Calculated properties

crystal & space group & theory & result \\
\hline
tetragonal La$_2$ScPt$_4$Sn$_3$ & P$\bar{4}$m2, tetragonal & DFT (r2SCAN) & mean Bader basin volume (La) 23.2 Å³; mean Bader basin volume (Sc) 11.8 Å³; mean Bader basin volume (Pt) 27.0 Å³; mean Bader basin volume (Sn) 20.5 Å³ \\
monoclinic SrAg$_2$SnSe$_2$S$_2$ & C2, monoclinic & r²SCAN+rVV10 & mean Bader basin volume (Ag) 21.3 Å³; mean Bader basin volume (Sr) 20.2 Å³; mean Bader basin volume (Sn) 18.1 Å³; mean Bader basin volume (Se) 30.9 Å³; mean Bader basin volume (S) 28.4 Å³ \\